Simulation summary

Li2O2 [P-62m, #189], N-on-O substitution, site 2e at 0 0 0.31, in equilibrium with the phases into which the crystal would decompose | r²SCAN with HSE06 band edges | formation energy in the +1 charge state with the Fermi level at the valence band maximum 2.40 eV | formation energy in the 0 charge state with the Fermi level at the valence band maximum 3.37 eV | formation energy in the -1 charge state with the Fermi level at the valence band maximum 5.37 eV
Zr(Te0.7405S0.2595)2 [P-3m1, #164], random solid solution | r²SCAN+rVV10 | mixing energy 15.3 meV atom⁻¹ | interaction parameter Ω 0.120 eV per shared site | density ρ 5.57 g/cc | relative volume deviation from Vegard's law 3.0 %
Cr3GaC [Pm-3m, #221], (110)-oriented surface, terminated by 2 Cr over CrGaC | r2SCAN | work function 4.0 eV
LuFe2Si2 [I4/mmm, #139], (001)-oriented surface, terminated by a half-occupied layer of Lu over Si | r2SCAN | E_surf 2.2 J m-2
AgSnO(PO4) [C2/c, #15], (100)-oriented surface, terminated by O over O and AgSnOP, from the bulk band edges | r2SCAN | ionization potential (IP) 6.3 eV
alpha-MnAs, (0001)-oriented surface, terminated by a half-occupied layer of Mn over As | r2SCAN | Δz of surface Mn (positive away from the slab center) -0.22 Å
Cs2PaF7 [C2/c, #15], (10-1)-oriented surface, terminated by F over Cs, from the bulk band edges | r2SCAN | ionization potential (IP) 7.7 eV
BaSrLaBiO6 [P-1, #2], (001)-oriented surface, terminated by O over BaSr, O and 2 O, from the bulk band edges | HSE06 | E_vac − E_CBM 1.6 eV